DFT results

[DFT (LDA)] Ca-Cu-In compound Ca5Cu2In (Fmmm), neutral In antisite on the Ca site (InCa) (14-fold site), 32-atom simulation cell, with respect to the elemental phases (remark: doubtful: it includes the strain energy of another functional's geometry): formation energy = -0.3 eV
[PET-OMat-S (machine-learned potential)] PbSnSSe (P21/m), neutral S-on-Pb antisite, 32-atom cell, from the pure elements: formation energy = 2.3 eV
[DFT (PBEsol)] Zr5N5O2 (C2/m), neutral Zr vacancy (VZr) (next to 4 N and 2 O), 36-atom simulation cell, with respect to the elemental phases: formation energy = 7.4 eV
[SevenNet-0 (machine-learned potential)] titanium ruthenium oxide (TiRuO3) (R-3), neutral B interstitial (B(i)), 40-atom simulation cell, with respect to the elemental phases: formation energy = 0.0 eV